| compound | theory | remark | thermodynamic energy threshold E_thr at 0 K [eV] |
|---|---|---|---|
| gas-phase negative ion formation via e⁻ + InH2Br → InHBr + H⁻ | CCSD(T)//ωB97X-D3(BJ) | not checked against measurements | 2.19 |